DFT results

We ran PBEsol on a neutral oxygen interstitial in tetragonal NaZnAs [No. 129] (24-atom supercell, elemental reference states) and found that its E_f is -1.6 eV.
We ran SevenNet-0 (machine-learned potential) on a neutral oxygen-site vacancy in rhombohedral Rh₂O₃ [No. 167] (40-atom cell, Rh-rich growth conditions) and found that its E_f is 1.7 eV.
When a neutral H interstitial in Sn2GeSi3N8 [Pm] (28-atom cell, from the pure elements) is calculated with PBE, the E_f is 0.4 eV.
When neutral titanium on the zirconium site in orthorhombic ordered Zr₀.₅Ti₀.₅O₂ [No. 30] (24-atom supercell, elemental reference states) is calculated with PW91 (remark: doubtful: it includes the strain energy of another functional's geometry), the E_f is 1.5 eV.
We ran PBE+D3(BJ) on neutral sulfur on the selenium site in trigonal ordered HfS₁.₅Se₀.₅ [No. 156] (24-atom supercell, elemental reference states) and found that its E_f is -0.6 eV.
When a neutral Ge interstitial in GeSi11 [P3m1] (36-atom cell, Si-rich) is calculated with MACE-MPA-0 (machine-learned potential), the E_f is 3.1 eV.
When neutral tin on the germanium site (site 6 of 7) in rhombohedral ordered Sn₀.₁₂₅Ge₀.₈₇₅ [No. 160] (32-atom cell, Sn-rich growth conditions) is calculated with PBEsol, the E_f is 0.2 eV.
We ran PBEsol on a neutral oxygen-site vacancy (next to 2 Al and 1 Co) in monoclinic Na₂CoAlO₄ [No. 12] (32-atom supercell, elemental reference states) and found that its E_f is 5.2 eV.
We ran PBEsol on neutral scandium on the yttrium site in orthorhombic YSc₂N₃ [No. 47] (24-atom supercell, elemental reference states) and found that its E_f is -0.7 eV.
When a neutral S vacancy in a sheet of WS2 (36-atom cell, S-rich) is calculated with revTPSS (remark: doubtful: it includes the strain energy of another functional's geometry), the E_f is 3.2 eV.
When a neutral hydrogen interstitial in tetragonal Zn₂SiO₄ [No. 122] (28-atom supercell, elemental reference states) is calculated with WC, the E_f is 1.7 eV.
When a neutral H interstitial in Ge3STe2 [Cm] (24-atom cell, from the pure elements) is calculated with PBE (remark: doubtful: it includes the strain energy of another functional's geometry), the E_f is 1.3 eV.
When a neutral Sb vacancy (5-fold site) in CuZr2Sb3 [P-4m2] (24-atom cell, from the pure elements) is calculated with SevenNet-l3i5 (machine-learned potential), the E_f is 2.0 eV.
We ran r²SCAN on a neutral O vacancy (site 7 of 8) in Mg2GaAl3O8 [P1] (28-atom cell, from the pure elements) and found that its E_f is 4.5 eV.
We ran SevenNet-0+D3(BJ) (machine-learned potential) on a neutral tantalum-site vacancy in cubic KTaO₃ (35-atom supercell, elemental reference states) and found that its E_f is 17.3 eV.
When a neutral zirconium-site vacancy in rock-salt ZrC [No. 225] (32-atom cell, C-rich growth conditions) is calculated with PBEsol, the E_f is 7.5 eV.
When a neutral carbon-site vacancy in Hf₂InC MAX phase (32-atom supercell, elemental reference states) is calculated with MACE-MPA-0 (machine-learned potential), the E_f is 3.2 eV.
When a neutral lithium interstitial in hexagonal CaIn₂As₂ [No. 194] (30-atom supercell, elemental reference states) is calculated with RPBE (remark: doubtful: it includes the strain energy of another functional's geometry), the E_f is 0.2 eV.
When a neutral potassium-site vacancy (7-fold site) in orthorhombic K₂PO₃F [No. 62] (28-atom supercell, elemental reference states) is calculated with SevenNet-0 (machine-learned potential), the E_f is 4.2 eV.
We ran PET-MAD-S 1.6 (machine-learned potential) on a neutral tantalum-site vacancy in tetragonal TaWAl₆ [No. 123] (32-atom supercell, elemental reference states) and found that its E_f is 2.5 eV.
We ran PET-MAD-S 1.6 (machine-learned potential) on neutral tantalum on the molybdenum site (next to 8 Al, 3 Cu and 1 Mo) in monoclinic TaMo₂Cu₂Al₆ [No. 8] (33-atom supercell, elemental reference states) and found that its E_f is 0.1 eV.
We ran SevenNet-0 (machine-learned potential) on a neutral As vacancy in In2Ga2N3As [Pm] (32-atom cell, from the pure elements) and found that its E_f is 1.0 eV.
We ran PET-OMat-S (machine-learned potential) on a neutral nickel-site vacancy in cubic ZrNi₄Zn [No. 216] (24-atom supercell, elemental reference states) and found that its E_f is 1.6 eV.
We ran LAK on a neutral H interstitial in NiS [P42/mmc] (32-atom cell, S-rich) (remark: doubtful: it includes the strain energy of another functional's geometry) and found that its E_f is 0.7 eV.